{"compound": "thermal Ni ALD on Ni(111) using Ni(Me-amd)2 followed by H2O2", "system": "doses: 10 Pa for 2 s then 100 Pa for 10 s, with 5 s purges, Me-amd: N,N'-dimethylacetamidinate", "method": "a mean-field microkinetic model on rev-vdW-DF2 (worse than guessing on published processes)", "remark": "this model missed its lab check; may miss an oxide, with no Hubbard U; the model has no sink for the precursor's carbon, so any that stays limits growth; self-limited growth, with solid C favoured", "net Ni loading per cycle at T = 200 °C [atoms/nm²]": 1.7}